DFT (PBEsol) gives orthorhombic BeZn3Te2S2 [Cmm2] an average nearest-neighbor distance around S (CN = 4) of 2.325 Å.
DFT (r2SCAN) predicts that Ag2ZnAsSe2S2 [C2] has an average nearest-neighbor distance around S (CN = 4) of 2.441 Å and an average nearest-neighbor distance around Se (CN = 4) of 2.559 Å.
hybrid DFT (HSE06) predicts that triclinic Li3Hg2In3Se3S5 [P1] has an average nearest-neighbor distance around S (CN = 4) of 2.498 Å.
DFT (PBEsol) predicts that ZnCd5Se3S3 [Pm] has an average nearest-neighbor distance around S (CN = 4) of 2.515 Å.
hybrid DFT (HSE06) gives monoclinic Cd4ZnSe3S2 [C2] an average nearest-neighbor distance around S (CN = 4) of 2.512 Å and an average nearest-neighbor distance around Se (CN = 4) of 2.623 Å.
DFT (r2SCAN) predicts that monoclinic Sn4Se3S2 [Cm] has an average nearest-neighbor distance around S (CN = 4) of 2.806 Å and an average nearest-neighbor distance around Se (CN = 4) of 2.865 Å.
DFT (PBEsol) predicts that monoclinic Ag2Al2S3O [C2] has an average nearest-neighbor distance around S (CN = 4) of 2.362 Å and an average nearest-neighbor distance around O (CN = 4) of 2.505 Å.